1. InAlNSb (P3m1), +1% uniaxial strain along [0001]: LDA volume 20.9 Å³ per atom